DFT results

| crystal | case | method | mean length of the stretching bonds [Å] |
|---|---|---|---|
| Q³ α-cristobalite SiO2(101) surface (4.9 SiOH nm⁻²) | band of the Hf-O stretch of OH bonded to Hf (mixed with the bend of OH bonded to Hf; the 3rd highest in wavenumber of 3 such; 2 modes per cell) at the reacting site before the step Hf-O-H* + ZnEt2 → Hf-O-ZnEt* + C2H6 (earlier: HfCl4 binds at O-H and loses Cl as HCl, then H2O replaces the grafted group's Cl with OH, releasing HCl (three times)), cell area 1.6 nm² | rev-vdW-DF2 | 2.028 |